Simulation summary

Q: What does r2SCAN-L give for Pt3Ir5 (P4/mmm, #123)?
A: The N(E) within ~0.2 eV of E_F is 1.368 states/eV per atom.

Task: estimate the MS2 result for Al5RhZr (P4/mmm, #123).
Answer: N(E) within ~0.2 eV of E_F 0.325 states/eV per atom

Task: estimate the optB86b-vdW result for NiPtCoMn (Pmmm, #47).
Answer: N(E) within ~0.2 eV of E_F 1.167 states/eV per atom, average Fermi velocity 2.599 10⁵ m/s, DOS spin polarization near E_F 31.11 % and largest atomic spin magnetic moment 2.896 μ_B

Task: estimate the r2SCAN+SOC result for PdRhHf4 (P4/mmm, #123).
Answer: N(E) within ~0.2 eV of E_F 0.692 states/eV per atom

Q: What does LDA give for Ga2Pd3 (I4/mmm, #139)?
A: The N(E) within ~0.2 eV of E_F is 0.342 states/eV per atom.

Q: What does r²SCAN give for SnGaCo (F-43m, #216)?
A: The N(E) within ~0.2 eV of E_F is 0.640 states/eV per atom, the average Fermi velocity is 6.291 10⁵ m/s, the direction-averaged Drude plasma frequency is 6.383 eV and the ρ × λ (directional average) is 7.968 10⁻¹⁶ Ω m².

Q: What does v2-sregTM give for NiRh4 (I4/m, #87)?
A: The N(E) within ~0.2 eV of E_F is 1.510 states/eV per atom.

Task: estimate the GGA-PBEsol result for ordered Si0.5Sn0.5 (Pmna, #53).
Answer: N(E) within ~0.2 eV of E_F 0.089 states/eV per atom

Task: estimate the HSE12s result for Al2CuRu (P6_3mc, #186) (remark: doubtful).
Answer: N(E) within ~0.2 eV of E_F 0.269 states/eV per atom

Task: estimate the v2-sregTM result for TiGe (Immm, #71).
Answer: N(E) within ~0.2 eV of E_F 0.640 states/eV per atom

Task: estimate the MS2 result for AlZr3C (Pm-3m, #221).
Answer: N(E) within ~0.2 eV of E_F 0.439 states/eV per atom

Task: estimate the r²SCAN result for CuCo3Ti4 (Pmmm, #47) (shear strain of +1.5% between the [100] and [010] directions) (remark: doubtful).
Answer: N(E) within ~0.2 eV of E_F 0.601 states/eV per atom, DOS spin polarization near E_F 44.10 %, largest atomic spin magnetic moment 1.466 μ_B, elastic strain energy 0.852 meV per atom and shear component of the stress tensor 1.354 GPa

Task: estimate the GGA-PBEsol result for Lu2N (P-3m1).
Answer: N(E) within ~0.2 eV of E_F 0.919 states/eV per atom, average Fermi velocity 2.828 10⁵ m/s, direction-averaged Drude plasma frequency 3.537 eV, Drude plasma frequency for light polarized in the basal plane 3.686 eV, unscreened plasma frequency along c 3.219 eV and ρ × λ (directional average) 13.21 10⁻¹⁶ Ω m²

Q: What does SOGGA give for PdPtLa2P2 (P-6m2, #187) ((0001) in-plane biaxial strain of -2%)?
A: The N(E) within ~0.2 eV of E_F is 0.479 states/eV per atom and the mean in-plane stress σ_∥ (positive = tensile) is -5.172 GPa.

Task: estimate the GGA-PBEsol result for Y2SbSe (P4/mmm, #123).
Answer: N(E) within ~0.2 eV of E_F 0.355 states/eV per atom, average Fermi velocity 7.136 10⁵ m/s, Voigt–Reuss–Hill shear modulus 42.79 GPa, modulus of elasticity (Hill average) 107.7 GPa, C11 126.2 GPa and C12 74.87 GPa

Q: What does HSE12s give for MoHfS3Te (P3m1, #156) (at a pressure of 3 GPa)?
A: The N(E) within ~0.2 eV of E_F is 0.462 states/eV per atom.

Q: What does MS0 give for Nb5TaC3 (R3, #146)?
A: The N(E) within ~0.2 eV of E_F is 0.285 states/eV per atom.

Task: estimate the HSE06 result for RuTi5 (P4/mmm, #123).
Answer: N(E) within ~0.2 eV of E_F 0.890 states/eV per atom

Task: estimate the HISS result for AlGa2ZnCa (I-4m2, #119) ((001) in-plane biaxial strain of -1.5%).
Answer: N(E) within ~0.2 eV of E_F 0.152 states/eV per atom, elastic strain energy 4.421 meV per atom and mean in-plane stress σ_∥ (positive = tensile) -2.554 GPa

Task: estimate the AM05 result for Nb4Ta2CN2 (C2, #5).
Answer: N(E) within ~0.2 eV of E_F 0.329 states/eV per atom

Task: estimate the optB86b-vdW result for TiPS (P4/nmm, #129).
Answer: N(E) within ~0.2 eV of E_F 0.509 states/eV per atom

Task: estimate the HSE12s result for Ti5W (C2/m, #12).
Answer: N(E) within ~0.2 eV of E_F 0.728 states/eV per atom

Q: What does optB88-vdW give for ordered In0.2Ga0.8P0.2Sb0.8 (R3m, #160)?
A: The N(E) within ~0.2 eV of E_F is 0.067 states/eV per atom.

Q: What does WC give for Ni2TaSi2 (I4/mmm, #139) (using the HfNi2Si2 cell parameters)?
A: The N(E) within ~0.2 eV of E_F is 0.465 states/eV per atom.

Task: estimate the GGA-PBEsol result for InPdCoSc (F-43m, #216).
Answer: N(E) within ~0.2 eV of E_F 0.555 states/eV per atom, average Fermi velocity 4.149 10⁵ m/s, DOS spin polarization near E_F -1.84 %, Voigt–Reuss–Hill shear modulus 50.73 GPa, modulus of elasticity (Hill average) 135.1 GPa and largest atomic spin magnetic moment 0.877 μ_B

Task: estimate the WC result for Zn2AuAgZr2 (P-6m2, #187).
Answer: N(E) within ~0.2 eV of E_F 0.576 states/eV per atom

Task: estimate the r²SCAN result for Nb5TiN3 (Cm, #8).
Answer: N(E) within ~0.2 eV of E_F 0.326 states/eV per atom

Q: What does BEEF-vdW give for Pb2S3 (R-3m, #166) (using the Sn2S3 cell parameters)?
A: The N(E) within ~0.2 eV of E_F is 0.681 states/eV per atom.

Q: What does HSE06 give for InNiMg (I4mm, #107) (using the MgPtIn cell parameters)?
A: The N(E) within ~0.2 eV of E_F is 0.346 states/eV per atom and the average Fermi velocity is 8.433 10⁵ m/s.

Q: What does r2SCAN+rVV10 give for RuSc2PbO6 (R3, #146)?
A: The N(E) within ~0.2 eV of E_F is 0.147 states/eV per atom, the DOS spin polarization near E_F is -100 % and the largest atomic spin magnetic moment is 1.268 μ_B.

Task: estimate the optB88-vdW result for Mo4ZrSc (F-43m, #216).
Answer: N(E) within ~0.2 eV of E_F 0.761 states/eV per atom

Q: What does r²SCAN give for CuAgCaSi2 (I-4m2, #119) (at a pressure of 1.5 GPa)?
A: The N(E) within ~0.2 eV of E_F is 0.266 states/eV per atom.